Computed values

compound, space group, system, theory, remark, smallest-magnitude principal value of the ¹⁷⁷Hf hyperfine tensor [MHz], ¹⁷⁷Hf principal hyperfine coupling constant (middle by magnitude) [MHz], largest-magnitude principal value of the ¹⁷⁷Hf hyperfine tensor [MHz]
monoclinic HfO₂, P2₁/c, "Sc substitutional on Hf adjacent to Cu at an interstitial site, charge -1, spin 1/2, about C1 symmetry, nucleus: Hf with 7 O at 2.08 to 2.26 Å and 1 Cu at 2.68 Å, 2.68 Å from the atom with the most spin", HSE06, "hardly checked against measurements for such a metal; this charge is never the stable one; the orbital term is left out, and may be large; the isotropic part lacks core polarization", 4.41, -5.50, -7.90
HfZrO₄, Pc, "Y substitutional on Zr adjacent to H at an interstitial site, polar orthorhombic phase, Hf and Zr in alternate (001) planes, charge +1, spin 1/2, about C1 symmetry, nucleus: Hf with 7 O at 2.09 to 2.26 Å, 2.1 Å from the atom with the most spin", HSE06, "a lower, rearranged state exists; the isotropic part lacks core polarization", -17.3, -17.5, -19.1
alpha-quartz GeO2, P3121, "Hf on Ge's site next to N on O's site, charge +1, spin 1, about C1 symmetry, nucleus: Hf with 4 O at 1.90 to 2.27 Å and 1 N at 2.35 Å, part of the defect, 2.35 Å from the atom with the most spin", HSE06, the isotropic part lacks core polarization, -13.7, -13.9, -14.9